Calculated properties

- BAs, neutral As vacancy in a sheet, 32-atom cell: RPBE+D3 EA 4.53 eV